Simulation summary

| crystal | case | theory | remark | atomic spin population (Voronoi partitioning) [electrons] |
|---|---|---|---|---|
| monoclinic hafnium(IV) oxide | osmium replacing hafnium, charge -3, spin 1/2, about C1 symmetry, nucleus: Os with 4 O at 1.97 to 2.09 Å and 1 Hf at 2.62 Å, part of the defect and with the most spin | DD-PBE0 on HSE06 geometries | this charge is never the stable one | 0.887 |